First-principles data

4H-SiC (P63mc) with As on 6.25% of the Si sites (3.0×10²¹ cm⁻³), periodic array of neutral dopants, site beside 4 C (quasi-cubic), at the undoped r2SCAN lattice, site symmetry 3m, no spin-orbit coupling by TASK on r2SCAN geometries (remark: not checked against measurements; another form is close in energy, and other methods may prefer it) → dopant scattering potential for electrons (rms matrix element times cell volume, between states 1.18 Å⁻¹ apart and 0.00 eV from the band edge) 20 eV Å³
ZnO:Zr (P63mc, [Zr] = 2.6×10²¹ cm⁻³, 6.25% of Zn sites), neutral dopants in a periodic supercell, undoped r2SCAN lattice parameters, without SOC by TASK on r2SCAN geometries (remark: not checked against measurements) → dopant scattering potential for electrons (rms matrix element times cell volume, between states 0.60 Å⁻¹ apart and 1.05 eV from the band edge) 26 eV Å³
InAs (F-43m) at 6.25% Ge occupancy of the In site (1.1×10²¹ Ge atoms per cm³), regular array of uncharged dopant atoms, r2SCAN+rVV10-optimized cell of the undoped host, spin-orbit effects omitted by HSE06 on r2SCAN geometries (remark: not checked against measurements) → dopant scattering potential for electrons (rms matrix element times cell volume, between states 1.03 Å⁻¹ apart and 1.19 eV from the band edge) 130 eV Å³
In₂O₃ (cubic, Ia-3) with a substitutional Ga content of 4.8×10²⁰/cm³ (1.56% of In lattice sites), neutral impurity under periodic boundary conditions, site surrounded by 6 O, site-symmetry group -3, cell held at the undoped r2SCAN lattice, without spin-orbit coupling by TASK on r2SCAN geometries (remark: not checked against measurements; another form is close in energy, and other methods may prefer it) → dopant scattering potential for electrons (rms matrix element times cell volume, between states 0.54 Å⁻¹ apart and 0.99 eV from the band edge) 14 eV Å³